PBE gives the (11-20) surface of CoAgAs2 (P-3m1) (3.8 Å film) a mean distance to the closest neighbouring atom of 2.374 Å, a z_max − z_min of the slab's atomic positions of 2.380 Å and a minimum distance between any two atoms of 2.281 Å.
PBE gives a (010)-oriented film of ZrNi (~10 Å thick, outermost Zr replaced by Hf) a mean distance to the closest neighbouring atom of 2.638 Å, a separation of the outermost nuclei along the surface normal of 7.532 Å and a nearest-neighbour distance from a substitution site to the rest of the slab of 2.655 Å.
PBE gives a (11-20)-oriented film of InAl2N3 (ca. 10 Å thick, in the ordered crystal's own setting, outermost In sites occupied by Y) a mean distance to the closest neighbouring atom of 1.914 Å, a separation of the outermost nuclei along the surface normal of 8.988 Å and a nearest-neighbour distance from a substitution site to the rest of the slab of 2.147 Å.
PBEsol gives the titanium monosilicide(100) surface (Cmmm) (t_film = 9.0 Å) a mean distance to the closest neighbouring atom of 2.613 Å, a z_max − z_min of the slab's atomic positions of 7.298 Å and a minimum distance between any two atoms of 2.587 Å.
PBE gives the ordered Ga0.5Al0.5N(11-20) surface (P3m1) (t_film = 4.8 Å) a mean distance to the closest neighbouring atom of 1.852 Å, a z_max − z_min of the slab's atomic positions of 3.275 Å and a minimum distance between any two atoms of 1.807 Å.
PBE predicts that the nickel(111) surface (Fm-3m) (t_film = 6.1 Å) has a mean distance to the closest neighbouring atom of 2.462 Å, a z_max − z_min of the slab's atomic positions of 4.000 Å and a minimum distance between any two atoms of 2.462 Å.
PBE predicts that the (10-10) surface of Ta2ZrN3 (P-62m) (13.7 Å film) has a mean distance to the closest neighbouring atom of 2.101 Å, a z_max − z_min of the slab's atomic positions of 13.02 Å and a minimum distance between any two atoms of 1.933 Å.
PBEsol predicts that the (010) surface of CdCoF4 (Cmmm) (13.9 Å film) has a mean distance to the closest neighbouring atom of 2.058 Å, a z_max − z_min of the slab's atomic positions of 13.10 Å and a minimum distance between any two atoms of 1.978 Å.